LC-ωPBE-D3(BJ)/SMD//B3LYP-D4 with no outer waters and a literature proton hydration energy run on reaction [Zn(C2H7O7P2)(H2O)4]⁺(aq) ⇌ [Zn(C2H6O7P2)(H2O)4](aq) + H⁺(aq), ligand, in any protonation state: 1-hydroxyethane-1,1-diphosphonate (remark: the same calculation in ωB97M-V/SMD missed its lab check; the method's mean absolute error on like measurements is 4.1 log units) finished: pKa value at 25 °C = -1.8